Computed values

Within r2SCAN+rVV10, ScGeF7 in P21 is found to have a formation energy per atom of -3.39 eV/atom.

Within r2SCAN, LiMnOs3 in C2/m is found to have a formation energy per atom of 0.02 eV/atom.

Within r2SCAN, Li5CuO3 in Cccm is found to have a formation energy per atom of -1.73 eV/atom.

Within r2SCAN+rVV10, Y2ScNi2Bi5 in C2/m is found to have a formation energy per atom of -0.65 eV/atom.

Within r2SCAN, Co3Ni20B6 in Fm-3m, no. 225 is found to have a formation energy per atom of -0.17 eV/atom.

Lu2BeO4 in I4/mmm, no. 139 was studied in r2SCAN, where its formation energy per atom equals -3.40 eV/atom.

Within HSE06, CsCoO2 in I-42d is found to have a formation energy per atom of -1.38 eV/atom.

Within r2SCAN+rVV10, Y2Zr2O2N2I3F in C2/m is found to have a formation energy per atom of -2.64 eV/atom.

CuScAlO4 in P2/c, no. 13 was studied in r2SCAN, where its formation energy per atom equals -2.74 eV/atom.

Within r2SCAN+U+rVV10, VO(NO3)2 in P4/ncc, no. 130 is found to have a formation energy per atom of -0.87 eV/atom.

Within r2SCAN+U, CuO in Pbam, no. 55 is found to have a formation energy per atom of -0.78 eV/atom. When CuO (monoclinic, C2/c) is measured, the formation enthalpy is -157.3 kJ/mol.

Within r2SCAN, ZrSi6 in Cmcm, no. 63 is found to have a formation energy per atom of -0.25 eV/atom.

Within r2SCAN+rVV10, LiY2ZrON3 in R3m is found to have a formation energy per atom of -2.19 eV/atom.

Within r2SCAN+U+rVV10, CoWO3(CO3) in R3 is found to have a formation energy per atom of -1.67 eV/atom.

Within r2SCAN, Al2SnSi2 in Pmma, no. 51 (no spin) is found to have a formation energy per atom of 0.06 eV/atom.

Within r2SCAN+rVV10, LaCr3As3 in Pnma, no. 62 is found to have a formation energy per atom of -0.59 eV/atom.